Calculated properties

With PBEsol, we obtain for sphalerite zinc(II) selenide (ε = +2.25% along [110], all other strain components zero) (remark: doubtful) an ε_s of 10.7. Measurements on unstrained ZnSe (F-43m) find a static permittivity of 9.2 (300 K).

With r2SCAN+SOC, we obtain for monoclinic Ge5 S1 Se2 Te2 (Cm) (remark: doubtful: it includes the strain energy of another functional's geometry) an E_form of -0.10 eV atom⁻¹.